Computed values

a-In–Ga–Zn–O with cation ratio In:Ga:Zn = 1:4:1, Ga atom (bonded to 4 O; 3.26 Å from the defect) at interstitial H (charge -1; as a hydroxyl; nearest metals Ga at 2.4 Å, Ga at 2.5 Å, Ga at 2.9 Å, In at 3.1 Å and Ga at 3.3 Å) by LAK on r2SCAN geometries (remark: such values missed their lab check; a learned potential made the glass; metals trap two of the electrons, and in HSE06 such forms are almost never as stable as charge +1) => quadrupole interaction constant C_Q of the ⁷¹Ga nucleus -11.4 MHz
bare (110) surface of rutile SnO$_{2}$, 1.29 nm² supercell by r2SCAN+rVV10 (remark: sensitive to the slab's thickness) => VBM of the upper half of the slab vs. vacuum -7.85 eV, local LUMO energy in the slab's upper half (vacuum level as zero) -6.41 eV
Ir substituting for Al at the metastable form of the coincidence interface of IrAl(110) with O-terminated α-quartz SiO2(0001), one antisite atom per 1.27 nm², matched at 10:6 surface cells, rotated by 0°, SiO2 strained by 1.4% and -0.6% by RPBE (remark: not checked against measurements; an idealized interface, with no sites tried inside the SiO2; the partner has distorted; the clean interface may be only metastable) => energy change on moving the solute from a substitutional site in bulk IrAl to the most stable segregation site -1.06 eV
polar orthorhombic (Pca21) Hf0.5Zr0.5O2 with Ba on 9.38% of the cation sites and compensating vacancies on 4.69% of the O sites, stress-free, one quasi-random Zr15Hf14Ba3O61 cell by r2SCAN+rVV10 (remark: a more distorted form of the stress-free polar phase is lower) => volumetric mass density 7.845 g/cm^3, effective polar-mode frequency 272 cm^-1